First-principles data

Q: What does rev-vdW-DF2 give for the surface reaction SiH2_ads → SiH_ads + H_ads on single-crystal W(110) (remark: not checked against measurements)?
A: The reaction energy (each species adsorbed separately) is -0.44 eV.